crystal; system; functional; remark; ¹⁷O C_Q [MHz]; electric field gradient asymmetry parameter
amorphous InGaZnO4; "O atom (bonded to 1 In, 1 Ga and 2 Zn; 2.76 Å from the defect) at an O vacancy (charge 0; the missing O was bonded to 2 In and 2 Ga; nearest metals In at 1.6 Å, Ga at 2.0 Å, Ga at 2.4 Å, In at 2.6 Å and Zn at 2.9 Å)"; r²SCAN; "such values missed their lab check; a learned potential made the glass"; -1.68; 0.34